Calculated properties

With r2SCAN, we obtain for BeZnSi2N4 in Pc, monoclinic a density of 4.17 g/cm³, an energy above competing phases of 31 meV/atom and a cohesive energy of 5.37 eV/atom.

With r2SCAN, we obtain for VBaTeO6 in P-31c, trigonal a density of 5.10 g/cm³, an energy above competing phases of 55 meV/atom and a cohesive energy of 5.12 eV/atom.